Calculated properties

Crystal  Method  Remark  Result
the reaction SiBr3* → SiBr2* + Br* on Si/Ti-terminated C54-TiSi2(131) (axes a < b < c)  harmonic transition-state theory on rev-vdW-DF2  this method missed its lab check on barriers; a reactant or product has no intact minimum; further bonds break past the saddle  200 °C forward rate constant, log10(k/s⁻¹) 11.9; 300 °C forward rate constant, log10(k/s⁻¹) 12.1; 400 °C forward rate constant, log10(k/s⁻¹) 12.2
decomposition of adsorbed SiCl₃CH₃ to adsorbed SiCl₂CH₃ and adsorbed Cl on the silicon-terminated (101̄1) face of hexagonal MoSi₂  harmonic transition-state theory on rev-vdW-DF2  this method missed its lab check on barriers  200 °C forward rate constant, log10(k/s⁻¹) 2.8; 300 °C forward rate constant, log10(k/s⁻¹) 4.4; 400 °C forward rate constant, log10(k/s⁻¹) 5.5; base-10 logarithm of the per-site reverse rate constant in s⁻¹ at 300 °C and unit coverages -0.9; base-10 logarithm of the reactive sticking coefficient at 300 °C -8.0
the reaction cyclo[CCCHCHCHCH]* → CCHCHCHCHC* on Ru(0001)  harmonic transition-state theory on optB88-vdW//rev-vdW-DF2  the same calculation in rev-vdW-DF2 missed its lab check on barriers  200 °C forward rate constant, log10(k/s⁻¹) 4.8; 300 °C forward rate constant, log10(k/s⁻¹) 6.3; 400 °C forward rate constant, log10(k/s⁻¹) 7.3; 300 °C reverse rate constant, log10(k/s⁻¹) 0.9
the reaction BCl3* → BCl2* + Cl* on Cu(111)  harmonic transition-state theory on rev-vdW-DF2  this method missed its lab check on barriers  200 °C forward rate constant, log10(k/s⁻¹) 11.1; 300 °C forward rate constant, log10(k/s⁻¹) 11.4; 400 °C forward rate constant, log10(k/s⁻¹) 11.7; base-10 logarithm of the per-site reverse rate constant in s⁻¹ at 300 °C and unit coverages 8.5; base-10 logarithm of the reactive sticking coefficient at 300 °C -1.2